When FeCo8Se4S4 [I4/mmm] is calculated with GGA-PBE (remark: doubtful: it includes the strain energy of another functional's geometry), the energy of mixing from FeCo8S8 and FeCo8Se8 in the Fm-3m structure is 24.15 meV/atom.
When Co8FeSe6S2 [I4/mmm, #139] is calculated with GGA-PBEsol (remark: doubtful: the cell and its end members may not have kept one structure), the energy of mixing from FeCo8S8 and FeCo8Se8 in the Fm-3m structure is 11.16 meV/atom.